Simulation summary

zinc-blende InP (F-43m), Cd on In's site next to S on P's site, charge 0, atom: S with 3 In at 2.60 Å and 1 Cd at 2.70 Å, part of the defect by r2SCAN -> net Bader charge on S in the ground state -0.88 e
2H-molybdenum disulfide (P63/mmc, #194), H interstitial defect adjacent to a vacancy on the Mo sublattice, 2H polytype, at the measured lattice, charge -3, atom: S with 2 Mo at 2.35 to 2.36 Å, 2.5 Å from the defect by r2SCAN -> net Bader charge on S in the ground state -0.61 e, shift in the QTAIM atomic charge of S from its value in the defect-free crystal 0.01 e